Calculated properties

DFT (LDA) gives HfAl4C4 (P-3m1) a formation energy of -0.33 eV/atom.

DFT-r2SCAN predicts that Sc2Zr5O13 (R3) has an ε_∞ (r2SCAN) of 4.87.

DFT-r2SCAN predicts that Pr7InNb8O32 (C2) has a formation energy of -3.27 eV/atom.

DFT-r2SCAN predicts that Y2W3O12 (C2/c) has a formation energy of -2.87 eV/atom. In experiments on Y2W3O12 (Pbcn), the formation enthalpy is -4740 kJ/mol.

DFT-r2SCAN predicts that Sc12Ni5Al (Immm) has a volume per atom of 19.4 Å^3/atom.

DFT-r2SCAN predicts that Cu2CdSiTe2S2 (C2) has a volume per atom of 23.2 Å^3/atom.

DFT-r2SCAN gives wurtzite-derived Mg2SbN3 a theoretical density of 4.35 g/cm³, a formation energy with respect to competing phases of -14 meV/atom and an atomization energy per atom of 3.92 eV/atom.

DFT-r2SCAN predicts that Sr2MgAg2 (P4/mbm) has a net spin moment of 0.00 μB/atom.

DFT-r2SCAN gives the (103) surface of BaMg5Ga2 (Immm) a work function of 3.64 eV.

r2SCAN+rVV10 predicts that the (110) surface of CuAlSeS (I212121) has a surface energy σ of 0.68 J/m².

DFT-r2SCAN gives Pr4Mg3Rh2 (P2/m) a meta-GGA (r2SCAN) adsorption energy for *H of -0.75 eV.

DFT-r2SCAN gives Mo2Ir2PtB5 (Imm2) a volume per atom of 10.7 Å^3/atom.

G0W0@r2SCAN (with r2SCAN's spin-orbit coupling added) gives VO(AsO4) (P21/c) a computed direct QP gap (G₀W₀+SOC) of 4.40 eV and a computed ΔE_g (direct minus fundamental, SOC-corrected G0W0) of 0.02 eV.

band alignment (HSE06, as a correction to r2SCAN+rVV10) predicts that the Na3Ca3AlSb4(10-10) surface (P63mc) (atoms: as cut, against: water) has a HSE06 driving force for photocatalytic H₂ evolution at pH 7 of 2.58 eV, a band-edge overpotential for oxygen evolution χ(O₂) at pH 7 (HSE06) of -2.96 eV and a limiting margin by which the HSE06 band edges straddle the water redox potentials at pH 7 of -2.96 eV.

the study of a defect (r2SCAN, against HSE06's band edges) gives antimony-site tungsten in Ag3SbS4 (Pmn21) a defect formation energy E_f (E_F at midgap, most favorable chemical potentials) of 0.57 eV.

DFT-r2SCAN predicts that TcCo5Al4 (P4/mmm) has a computed band gap E_g of 0.00 eV.

the RPA on parting layers (on PBEsol's orbitals, with r2SCAN+rVV10's spacing and relaxation) gives GaTeBr (Pnnm) an E_exf (RPA) of 12.5 meV Å⁻².

DFT-r2SCAN gives Ti3NbN4 (Pm-3m) an elongation of the equilibrium crystal shape of 1, a flatness of the equilibrium crystal shape of 1, a Wulff area fraction of the main facet family of 100 %, an area-averaged γ of the equilibrium crystal shape (ECS) of 1.491 J/m² and an E_f of a 5 nm nanoparticle of -1.595 eV/atom.

r2SCAN+rVV10 predicts that KBO2 (R-3c) has a theoretical density of 2.48 g/cm³, a formation energy with respect to competing phases of -48 meV/atom and an atomization energy per atom of 5.71 eV/atom. Experiment gives it a density of 2.3 g/cm³ (298 K).

the study of doping limits (r2SCAN+rVV10, against HSE06's band edges) gives chalcopyrite CuAlTe2 an n-type Fermi-level pinning position below the conduction band edge of 1.43 eV, a p-type pinning level E_pin − E_VBM of -0.33 eV and a minimum of the electron and hole doping limits of -0.33 eV.

the study of a defect (r2SCAN, along one configuration coordinate) gives V on Si's site in Cu2ZnSiTe3S (Cm) a defect emission linewidth (FWHM) at T = 300 K of 0.16 eV.

DFT-HSE06 predicts that Sm2Mo3O12 (C2/c) (remark: 4f levels left out) has a computed band gap E_g of 4.77 eV.

DFT-r2SCAN predicts that Ti6BAs2 (P-62m) has a computed band gap E_g of 0.00 eV.

DFT-r2SCAN predicts that Sr2Si3 (Cmcm) has a computed band gap E_g of 0.00 eV.